| Crystal | Case | Functional | Remark | Segregation energy relative to a substitutional site in bulk Mo (negative = favorable segregation) [eV] |
|---|---|---|---|---|
| Zn at the Σ7 symmetric tilt grain boundary of bcc Mo with boundary plane (321) and tilt axis [-111] | substituting for Mo 1.8 Å from the boundary plane, one solute atom per 0.93 nm² | DFT (r2SCAN) | this method missed its lab check | -0.60 |